A Si atom (in SiH3; bonded to 3 H, and to O of the surface) of the adsorbed product of the step O-H* + SiH3(NiPr2) → O-SiH3* + HNiPr2 on hydroxylated wurtzite ZnO(0001), with 5.6 bridging OH per nm² (coverage 0.92 per nm²) was studied in r²SCAN+rVV10 (remark: the slab has an unscreened polarization field; the product may have lower forms), where its shortest bond length Si-H equals 1.49 Å, its longest bond length Si-H equals 1.50 Å, its bond length Si-O (to the surface) equals 1.62 Å and its height above the adsorbate-free surface's top heavy atom equals 1.7 Å.
A Si atom (bonded to 2 H, and to 3 W of the surface) of intact adsorbed Si2H6 on clean (110) surface of tungsten (at a coverage of 0.88/nm²) was studied in r²SCAN+rVV10 (remark: partly dissociated, with a bond stretched by over 18%; at best metastable, as a reacted form is lower), where its shortest bond length Si-H equals 1.48 Å, its longest bond length Si-H equals 1.71 Å, its shortest bond length Si-W (to the surface) equals 2.51 Å, its longest bond length Si-W (to the surface) equals 2.58 Å and its height above the adsorbate-free surface's top heavy atom equals 1.9 Å.